Calculated properties

monoclinic AgAuHfHgLi₂ [Pm], 1 + 1 superlattice by PET-MAD-S 1.6 (machine-learned potential) => shear modulus (Hill average) 15.88 GPa, Young's modulus (Hill average) 43.66 GPa, Poisson's ratio (Hill average) 0.375, longitudinal speed of sound in a polycrystal 2.706 km/s, transverse speed of sound in a polycrystal 1.212 km/s, elastic Debye temperature 155.7 K
orthorhombic Ir₅Ta₃Ti₃W [Cmm2], 1 + 1 superlattice by PBEsol => calculated band gap 0.00 eV
RbTlK2Cd2O4 [P4mm], 1 + 1 superlattice by HSE06 => calculated band gap 1.55 eV
Nb2C [P-3m1] by MS-B86bl => density of states within about 0.4 eV of the Fermi level 0.474 states/eV per atom
tetragonal CrMnTi [I4mm] by PBEsol+DMFT => largest lasting moment of a d shell in the paramagnet 0.158 μB, largest instantaneous moment of a d shell 2.004 μB, mass enhancement of the quasiparticles 1.249
orthorhombic Cu₂Ta₅V₅ [Pmma], 2 + 2 superlattice by HSE06 => calculated band gap 0.00 eV
tetragonal Cu₃HfTi [P4mm], 1 + 1 superlattice by SevenNet-0 (machine-learned potential) => shear modulus (Hill average) 27.31 GPa, Young's modulus (Hill average) 76.80 GPa, highest zone-centre vibration of the computed cell 283.2 cm⁻¹, Poisson's ratio (Hill average) 0.406
orthorhombic FeLaSn₂Ta [Cmme], 1 + 1 superlattice by PBEsol => density of states within about 0.4 eV of the Fermi level 0.733 states/eV per atom, spin polarisation near the Fermi level -7.22 %, largest spin moment on one atom 2.439 μB